Calculated properties

compound, space group, system, method, remark, result
Ta3Ti3WIr5, Cmm2, 1 + 1 superlattice, BEEF-vdW, -, density of states within about 0.4 eV of the Fermi level 0.696 states/eV per atom
HfTiBr3Cl3, P-31m, 2 + 2 superlattice, rev-vdW-DF2, "doubtful: differences from other cells or methods may come from unequal k-meshes, smearings or other settings", density of states within about 0.4 eV of the Fermi level 0.565 states/eV per atom; spin polarisation near the Fermi level 37.14 %; largest spin moment on one atom 0.339 μB
ordered Cd₀.₅Zn₀.₂₅Hg₀.₂₅S, "Pm, no. 6", 1/1 superlattice, DFT (LDA), -, volume 22.9 Å³ per atom
K₂AlRhSeS₃, "Cm, no. 8", 2/2 superlattice, DFT-PBEsol, -, energy of formation -1.00 eV per atom
ordered AgInSe₀.₅S₀.₅Te, "R3m, no. 160", 1/1 superlattice, MACE-MPA-0 (machine-learned potential), -, energy of formation -0.28 eV per atom
InGa₃PNAs₂, "Pm, no. 6", 2/2 superlattice, DFT-r2SCAN, -, density 5.356 g/cm³; mean distance to the nearest neighbour 2.246 Å; lattice constant a 7.723 Å; lattice constant b 3.855 Å; lattice constant c 10.81 Å; β of the conventional cell 90.15 °
Fr₂PtH₂, "I4/mmm, no. 139", -, DFT-PBEsol, doubtful, hole mass (harmonic mean over directions) 0.958 m_e
TiAlB₄, "P6/mmm, no. 191", 2/2 superlattice, DFT-HSE06, doubtful: it includes the strain energy of another functional's geometry, energy of formation -0.57 eV per atom
RbAlS₂, "Ama2, no. 40", -, WC, -, computed band gap 3.17 eV
ordered CaHf₀.₅Ti₀.₅Sb₂, "P2/m, no. 10", 1/1 superlattice, PET-OMat-S (machine-learned potential), -, shear modulus (Hill average) 25.45 GPa; Young's modulus (Hill average) 66.02 GPa; Poisson's ratio (Hill average) 0.297; longitudinal speed of sound in a polycrystal 3.826 km/s; transverse speed of sound in a polycrystal 2.056 km/s; elastic Debye temperature 226.8 K
ordered Cs₀.₅Na₀.₅ZnAs₀.₅P₀.₅, "P4mm, no. 99", 1/1 superlattice, PET-OMat-S (machine-learned potential), -, bulk modulus 24 GPa
Cu2AlGaTe4, I-4, 1 + 1 superlattice, DFT-r2SCAN, -, energy of formation -0.39 eV per atom